low-density a-InGaZnO4 model with ρ = 5.24 g·cm⁻³, mean spectrum of 8 random O atoms, sample 1, generated by quenching, no defect introduced, smeared by 1 eV, energy axis anchored to the peak position measured for ZnO
functional: LAK with a full core hole on r2SCAN geometries
remark: such values missed their lab check; a learned potential made the glass
E_onset (O K-edge, σ = 0.25 Mb): 531.68 eV
absorption-weighted mean photon energy ⟨E⟩ at the O K edge from 528 to 548 eV: 538.52 eV
location of the 1st of 2 maxima in the O K-edge absorption cross-section: 534.1 eV
hν at the 2nd of 2 O K-edge absorption maxima: 539.2 eV